{"compound": "tetragonal ScTiFe₂Co₄", "space_group": "#123", "method": "r2SCAN", "volume [Å^3/atom]": 13}